{"formula": "Ge(100)-(2×1):H (one H on each dimer atom) after adsorbing 1.6 HCl per nm²", "case": "1.28 nm² cell", "xc": "r²SCAN+rVV10", "remark": "a rebuilt layer, which a real surface needn't reach; this method missed its lab check on level shifts", "shift of the vacuum level from the unmodified surface (against the potential deep in the slab) [eV]": 0.57}
{"formula": "ScF3(100) at its fivefold site", "case": "ligand transfer F* + BBr3 → Br* + BFBr2, which hands Br to a top Sc atom (originally bonded to 5 F), 1.62 nm² cell", "xc": "RPBE//r²SCAN+rVV10", "remark": "r2SCAN+rVV10 missed its lab check on barriers; a higher saddle may lie on the way; a lower path may exist; a more strongly bound state lies off this path; the saddle covers only a later part of the step", "overall barrier (largest rise from any state to a later one, desorption included) [eV]": 0.33}
{"formula": "C-type Y2O3", "case": "interstitial O (O_i), net spin 0 μB at charge 0 and 1 μB at charge -1, in a metastable form at charge 0", "xc": "hybrid DFT (HSE06)", "remark": "a lower electronic state was found; one charge is never the lowest (negative U); one vibration describes it poorly; the host also self-traps holes; such barriers missed their lab check, and real ones can be far lower", "classical capture barrier from the configuration-coordinate curves (hole capture at charge -1) [eV]": 0.09}
{"formula": "IrSi", "sg": "Pnma", "case": "Cl migration by the interstitial mechanism, in the slowest direction, along [100]", "xc": "r²SCAN + harmonic transition-state theory", "remark": "not checked against measurements; the small cell strains the interstitial, raising its energy; the small cell strains the saddle, raising its energy; most of the impurity would be trapped at vacancies, so a measured diffusivity would be lower", "log10 of the diffusivity in m²/s (100 °C)": -23.7, "log10 of the diffusivity in m²/s (400 °C)": -16.0, "log10 of the diffusivity in m²/s (800 °C)": -12.6, "activation energy of diffusion (Arrhenius slope at 400 °C) [eV]": 1.25, "log10 of the diffusion prefactor D0 in m²/s (400 °C)": -6.7}
{"formula": "zinc-blende GaP", "case": "Cl-for-P substitution (Cl_P), charge +2", "xc": "r²SCAN + T-matrix", "remark": "not checked against measurements; the defect's scattering is probably a little low; a charged defect's resonance can depend on the cell's size", "lowest resonant phonon-scattering frequency (sharp or broad, from the scattering phase shifts) [THz]": 2.4}
{"formula": "surface-hydroxylated m-HfO2(-111) (2.3 OH_t and 2.3 OH_br per nm²)", "case": "O atom (bonded to C; O-C 1.14 Å; one of 2 alike) of intact adsorbed Cr(CO)6, coverage 0.76 per nm²", "xc": "HSE06 ΔSCF on r²SCAN+rVV10 geometries", "remark": "not checked against measurements; a bond of the surface opens; less sure, as electrons probably drifted into a level that the hole pulls down", "core-level O 1s binding-energy shift (relative to O bonded to C in gaseous Cr(CO)6) [eV]": -1.37}
{"formula": "amorphous InGaO_x (In/Ga = 2/1)", "case": "O atom (bonded to 3 In and 1 Ga; 2.89 Å from the defect) at an O vacancy with one H 4.4 Å away (charge +1; as H on metal; the missing O was bonded to 1 In and 2 Ga; the metals nearest to the vacant site are Ga at 2.1 Å, Ga at 2.5 Å, In at 2.7 Å, In at 3.1 Å and Ga at 3.2 Å)", "xc": "LAK on r²SCAN geometries", "remark": "such values missed their lab check; a learned potential made the glass", "quadrupole coupling C_Q of ¹⁷O [MHz]": 3.24}
{"formula": "polar Pca2₁ phase of Hf0.75Zr0.25O2 with 6.25 cat.% Gd and compensating vacancies on 1.56% of O sites", "case": "stress-free, one quasi-random Hf23Zr7Gd2O63 cell", "xc": "DFT (PBEsol)", "remark": "not checked against measurements", "lattice constant a [Å]": 5.253, "lattice constant b [Å]": 5.044, "lattice constant c [Å]": 5.080}